DFT results

compound  symmetry  system  theory  remark  formation enthalpy [eV]
Ta5ZrC6  #164  neutral Ta vacancy (site 1 of 3), relative to the pure elements, supercell of 36 atoms  GGA-PBE  doubtful  5.39
ordered GaSe0.5S0.5  -  neutral S vacancy in a sheet, relative to the pure elements, supercell of 36 atoms  PET-OMat-S (machine-learned potential)  -  2.82
Al2Sc2YN5  #12  neutral interstitial H atom, relative to the pure elements, supercell of 30 atoms  PET-OMat-S (machine-learned potential)  -  2.30
Al3S4  #227  neutral S vacancy, aluminum-rich, 56 atoms/cell  revPBE+D3(BJ)  doubtful: it includes the strain energy of another functional's geometry  0.67
Zn2Hg2S3Se  #156  neutral S vacancy (next to 1 Hg and 3 Zn), relative to the pure elements, supercell of 32 atoms  DFT-LDA  doubtful: it includes the strain energy of another functional's geometry  2.85
TaHf3Se7Te  #156  neutral Ta interstitial, relative to the pure elements, supercell of 36 atoms  GGA-PBE  doubtful: it includes the strain energy of another functional's geometry  1.44
Fe4ScLuO8  #12  neutral Fe vacancy (site 1 of 2), relative to the pure elements, supercell of 28 atoms  GGA-PBEsol  not the ground state; doubtful  0.83
TiWN2  #164  neutral W vacancy, relative to the pure elements, supercell of 36 atoms  GGA-PBEsol  -  1.97
anti-CdI2-type Ta2C  -  neutral C interstitial, in-plane strain: -1.5% biaxial, plane: (0001), cell size: 27 atoms, μ_C at the C-rich limit  GGA-PBE  doubtful: it includes the strain energy of another functional's geometry  -0.44
VNbC2  #166  neutral interstitial N atom, relative to the pure elements, supercell of 28 atoms  GGA-PBEsol  -  2.29
HfZrO4  Cmmm  neutral O interstitial, 24-atom cell, from the pure elements  GGA-PBEsol  -  1.11
ordered Mg0.5Zn0.5O  #166  neutral Zn vacancy, relative to the pure elements, supercell of 28 atoms  GGA-PBEsol  -  4.91
GaInPAs  #160  neutral Ga vacancy, relative to the pure elements, supercell of 28 atoms  GGA-PBE  -  3.64
VWSe2Te2  #187  neutral Se interstitial, relative to the pure elements, supercell of 24 atoms  rVV10  -  1.86
SnGe4STe4  P1  neutral H interstitial, 30-atom cell, from the pure elements  rVV10  -  1.24
TaNb2TiC4  #10  neutral Ta-on-Nb antisite defect (site 2 of 2), relative to the pure elements, supercell of 32 atoms  GGA-PBEsol  -  -0.14
Sn3Ge2SiN8  C2/m  neutral Si-on-Sn antisite (6-fold site), 28-atom cell, from the pure elements  AM05  doubtful: it includes the strain energy of another functional's geometry  -3.23
PdLi2H4  #139  neutral H vacancy, relative to the pure elements, supercell of 28 atoms  vdW-DF-C09  doubtful: it includes the strain energy of another functional's geometry  1.25
AlN  -  neutral Al vacancy, nitrogen-rich, 36 atoms/cell  r²SCAN  doubtful: it includes the strain energy of another functional's geometry  6.32
SiO2  #182  neutral interstitial Li atom, silicon-rich, 36 atoms/cell  GGA-PBEsol  doubtful: it includes the strain energy of another functional's geometry  1.68
tetragonal perovskite TiBaO3  -  neutral Ti vacancy, relative to the pure elements, supercell of 40 atoms  optB86b-vdW  doubtful: it includes the strain energy of another functional's geometry  14.56
ordered Zr0.5Ti0.5N  #59  neutral N vacancy (next to 4 Ti and 2 Zr), relative to the pure elements, supercell of 32 atoms  r²SCAN+rVV10  doubtful: it includes the strain energy of another functional's geometry  3.56
Bi2Sb2SeTe5  -  neutral Bi vacancy (next to 1 Se and 5 Te) in a sheet, 20-atom cell, from the pure elements  GGA-PBE  doubtful: it includes the strain energy of another functional's geometry  1.75
PbCa6Sr  #123  neutral Pb vacancy, relative to the pure elements, supercell of 32 atoms  PET-OMat-S (machine-learned potential)  -  2.33
GeSi5  #44  neutral Si interstitial, silicon-rich, 30 atoms/cell  rev-vdW-DF2  doubtful: it includes the strain energy of another functional's geometry  3.88
ordered CdS0.75Se0.25  #25  neutral Cd vacancy (next to 4 S), relative to the pure elements, supercell of 32 atoms  AM05  doubtful: it includes the strain energy of another functional's geometry  3.96
Nb2CN  Pmmn  neutral N vacancy, 32-atom cell, from the pure elements  r²SCAN  doubtful: it includes the strain energy of another functional's geometry  1.39
ZrCd2O4  #227  neutral Zr vacancy, relative to the pure elements, supercell of 28 atoms  MACE-MPA-0 (machine-learned potential)  -  13.40
Zn2MgS2Se  #156  neutral Se interstitial, relative to the pure elements, supercell of 24 atoms  SevenNet-0 (machine-learned potential)  -  2.09
Rh  #194  neutral vacancy (site 2 of 2), relative to the pure elements, supercell of 36 atoms  r²SCAN  -  1.90
MgCd2Hg3Te6  P3m1  neutral Te vacancy (next to 3 Hg and 1 Mg), 36-atom cell, from the pure elements  DFT-LDA  doubtful: it includes the strain energy of another functional's geometry  2.61
ordered Mg0.25Zn0.75O  #38  neutral Zn vacancy (site 1 of 2), relative to the pure elements, supercell of 32 atoms  GGA-PBE  doubtful: it includes the strain energy of another functional's geometry  5.50